Nb3CB2 (space group Amm2)
functional: optB88-vdW
cell volume per atom: 12.3 Å³/atom

Pb1 Se2 Zn1 (space group R-3m, no. 166)
functional: SevenNet-l3i5 (machine-learned potential)
remark: without LO-TO splitting
highest phonon wavenumber at q = 0 (without LO–TO splitting): 148 cm-1

Cu1 Ni2 O6 Te1 (space group R3, no. 146)
functional: DFT-PBE
mass per unit volume: 6.224 g/cm3
average distance from each atom to its closest neighbor: 2.002 Å
lattice parameter a: 5.149 Å
lattice parameter c: 14.10 Å
average Cu-site bond length (6 nearest neighbors): 2.174 Å

Heusler AuCuZn2 (space group Fm-3m, no. 225), +2% [111] uniaxial strain, lateral dimensions fixed
functional: SevenNet-l3i5 (machine-learned potential)
E(ε) − E(0): 2.428 meV per atom
σ (uniaxial, tension positive): 2.542 GPa

Li2Ni2BiO6 (space group C2221)
functional: PBE+U
cell volume per atom: 11.3 Å³/atom

C1 Si1 (space group P3m1, no. 156)
functional: DFT-PBEsol
remark: doubtful: it includes the strain energy of another functional's geometry
ΔE relative to the WZ phase: -2.13 meV per atom

Au1 Ga1 Te2 (space group R3m, no. 160)
functional: DFT-PBE
cell volume per atom: 31.9 Å³/atom

BiSb3Se4Te2 (space group Pm), +1.5% biaxial strain in the (001) plane
functional: PBE+D3(BJ)
maximum first-shell Se–neighbour separation r_max: 2.948 Å
(001) out-of-plane strain: -1.683 %

Hf1 Mo1 N3 Ti1 (space group I4mm, no. 107)
functional: MACE-MPA-0 (machine-learned potential)
min. optical phonon freq. at Γ (imag. as negative): 91.41 cm-1

Al1 Ga3 N4 (space group Cm, no. 8), +2.4% [001] uniaxial strain
functional: GFN1-xTB (tight binding)
cell volume per atom: 13.0 Å³/atom

CoRu3Si8 (space group R-3m)
functional: PET-OMat-S (machine-learned potential)
ΔE_f: -0.32 eV atom⁻¹

Mo3 Nb1 S8 (space group P-6m2, no. 187), +3% equibiaxial strain in (0001), other strain components zero
functional: DFT (LDA)
remark: doubtful
near-Fermi-level density of states (DOS, window half-width ≈ 0.4 eV): 0.199 states/eV per atom